Calculated properties

1. diffusion of the Ge interstitial or interstitialcy along the Σ5 (210)[001] symmetric tilt grain boundary in diamond-cubic Si, charge 0: PBEsol (remark: not checked against measurements) migration barrier along [001] 0.67 eV, migration barrier along [1-20] 0.93 eV, migration barrier along the easiest direction, referenced to bulk 0.17 eV, migration barrier in the easiest direction minus the bulk's, plus the segregation energy -1.11 eV